1. Ti2AgZn [P4mm]: r²SCAN DOS at EF 0.52 per eV per atom
2. Ni₂YGe [Pnma]: r²SCAN DOS at EF 0.44 per eV per atom
3. Sn₂Zr [Fddd]: r²SCAN DOS at EF 0.34 per eV per atom
4. CrMnPt14 [P4/mmm]: r²SCAN DOS at EF 1.21 per eV per atom
5. PtYbSi [Pnma]: r²SCAN DOS at EF 0.94 per eV per atom
6. GdTaC2 [R-3m]: r²SCAN DOS at EF 0.15 per eV per atom
7. Ti₃CNS [P-3m1]: r²SCAN DOS at EF 0.42 per eV per atom
8. quadruple perovskite Mn₄Cu₃TmO₁₂: r²SCAN+U DOS at EF 0.14 per eV per atom
9. I-type Ir₂YbSi₂: r²SCAN DOS at EF 0.62 per eV per atom
10. PtMn₄Ti₅ [P4/mmm]: r²SCAN DOS at EF 0.48 per eV per atom
11. Au₈Ag₃Pd [P-1]: r²SCAN DOS at EF 0.26 per eV per atom
12. CoIr3 [Imm2]: r²SCAN DOS at EF 0.71 per eV per atom
13. Al₃CuPd₂Y₃ [P-62m]: r²SCAN DOS at EF 0.50 per eV per atom
14. Al₂Pt₃Mg₂ [R-3m]: r²SCAN DOS at EF 0.20 per eV per atom
15. MgPt2Sn2 [C2/m]: r²SCAN DOS at EF 0.25 per eV per atom
16. Ge₁₁Si₁₈As₃ [P1]: r²SCAN DOS at EF 0.22 per eV per atom
17. Y3Mg4S8 [C2/m]: r²SCAN DOS at EF 0.15 per eV per atom
18. SnCuTlTe₃ [P2₁/m]: r²SCAN+rVV10 DOS at EF 0.39 per eV per atom
19. YbRu4B4 [I41/acd]: r²SCAN DOS at EF 0.86 per eV per atom
20. Al₄Au₈La [I4/mmm]: r²SCAN DOS at EF 0.38 per eV per atom
21. GaNi₂Ge [P2₁]: r²SCAN DOS at EF 0.42 per eV per atom
22. RhNi₂Co₃ [Fddd]: r²SCAN DOS at EF 0.81 per eV per atom
23. PuCo₂I₈ [P-1]: r²SCAN+U+rVV10 DOS at EF 0.57 per eV per atom
24. Y₉La₁₀S₂₇ [C2/m]: r²SCAN DOS at EF 0.10 per eV per atom
25. La2Ni4Sn3Sb [P-4m2]: r²SCAN DOS at EF 0.58 per eV per atom
26. MnLaO₃ [C2/c]: r²SCAN+U DOS at EF 0.052 per eV per atom
27. Ga₄Ir₅Ta [P4/mmm]: r²SCAN DOS at EF 0.26 per eV per atom
28. TaTi₂ScC₄ [I4/mmm]: r²SCAN DOS at EF 0.13 per eV per atom
29. Ag₂Mg₉Ba [I4₁/amd]: r²SCAN DOS at EF 0.48 per eV per atom
30. AlAu₆Y [C2/m]: r²SCAN DOS at EF 0.29 per eV per atom
31. Pd₂Ru₂La₃Ge₄ [Immm]: r²SCAN DOS at EF 0.55 per eV per atom
32. Sc2FeNiC [P4/mmm]: r²SCAN DOS at EF 0.65 per eV per atom